ZnO | PBEsol | median energy of optical transitions 6.263 eV
MgGe2O3 (C2/m, no. 12) | HSE06 | median energy of optical transitions 6.881 eV
MgAlGaGeN4 (Ima2) | mTASK | median energy of optical transitions 9.558 eV
MgAg2SiS4 (Fmm2, no. 42) | HSE06 | median energy of optical transitions 7.663 eV
Sr2Te3Se3 (Cm, no. 8) | r2SCAN | median energy of optical transitions 3.118 eV | energy relative to the composition-weighted average of SrTe3 and SrSe3 in their P-421m forms -41.48 meV/atom
TiSn3S6Se2 (R-3m), Te substituting for Se, 1 in 4 | PBEsol | median energy of optical transitions 2.288 eV
BeCu2SnS4 (C2, no. 5) | SCAN0 | median energy of optical transitions 7.165 eV
Zn4AlIn3N4O4 (P1, no. 1) | HSE06 | median energy of optical transitions 7.844 eV
MgCd4BeS3Te3 (Cm, no. 8) | r2SCAN50 | median energy of optical transitions 8.411 eV
CuCd2InS4 (Fmm2, no. 42) | PBEsol | median energy of optical transitions 4.232 eV
MgAg2GeSe4 (C2, no. 5) | r2SCAN-L | median energy of optical transitions 4.535 eV
Fe2Si8As3P5 (P1, no. 1) | r2SCAN | median energy of optical transitions 4.030 eV
Sn2ZnO3 (Pmn21, no. 31) | HSE06 | median energy of optical transitions 5.050 eV
CaAg2GeS4 (I222) | HSE06 | median energy of optical transitions 6.830 eV
Hg2Mg2BeSe3Te2 (Cm) | r2SCAN | median energy of optical transitions 4.853 eV | energy relative to the composition-weighted average of Hg2Be3Se3Te2 and Hg2Mg3Se3Te2 in their Cm forms 26.38 meV/atom
Ag2Ga2SSe3 (C2, no. 5) | mBJ | median energy of optical transitions 5.952 eV